First-principles data

Within r²SCAN+rVV10, P63/mmc Ru(10-11) on Pnma TiSi(210), fit 2 is found to have a separation work of 4.90 J m-2, a minimum distance across the interface d_min of 2.27 Å and a contact potential difference V_CPD of 0.498 eV.

ThRh3(100) on a CaS(100) substrate was studied in r²SCAN+rVV10, where its minimum distance across the interface d_min equals 2.57 Å and its dipole potential step across the interface equals 2.43 eV.

lutetium orthoborate (P31, #144) was studied in r2SCAN, where its magnetization M equals 0.00 μB per atom.

Within r²SCAN+rVV10, CaO(100) on a Ca4Sb2O(001) substrate is found to have a separation work of 0.833 J m-2, a minimum distance across the interface d_min of 2.36 Å and a dipole potential step across the interface of -1.60 eV.

Within r²SCAN+rVV10, LaBi(100) on a CaHCl(001) substrate is found to have a minimum distance across the interface d_min of 3.22 Å and a dipole potential step across the interface of 0.477 eV.

a bilayer with PtO2 on top of GaS was studied in r²SCAN+rVV10, where its interlayer binding energy equals 15.0 meV/Å², its interlayer distance d equals 3.02 Å and its interlayer dipole step equals 0.130 eV.

Fm-3m ScAs(100) on P63mc ZnO(10-10), fit 2 was studied in r²SCAN+rVV10 with HSE06 band edges (remark: this method failed a lab check: a barrier's change between two metals on one substrate), where its n-type barrier height equals -0.0470 eV and its p-type barrier height equals 2.57 eV.

Cd9O2S7 (P21, #4) was studied in r²SCAN+rVV10, where its incompressibility equals 71 GPa.